Calculated properties

When a surface Zn atom (bonded to 4 O, and to O of the adsorbate; 1.1 Å below the adsorbate-free surface's top heavy atom; one of 4 alike) beside reacted HCOOH (split into OH (on Zn) and CHO (on O and Zn)) on hydroxylated wurtzite ZnO(0001), with 5.6 bridging OH per nm² (coverage 0.92 per nm²) is calculated with HSE06 ΔSCF on r²SCAN+rVV10 geometries (remark: the slab has an unscreened polarization field; the slab's own field lowers the top's lines by roughly 0.2 eV against the substrate's; other products may be lower), the Zn 2p3/2 chemical shift referenced to the substrate's own Zn 2p3/2 line is 0.16 eV.